Simulation summary

AuCr2MnO4 (space group C2/m) by DFT-PBE => average distance from the Mn site to its 2 nearest neighbors 1.971 Å
monoclinic NiPdMn2Co4O8 (space group C2/m) by DFT-PBE => average distance from the Mn site to its 2 nearest neighbors 1.912 Å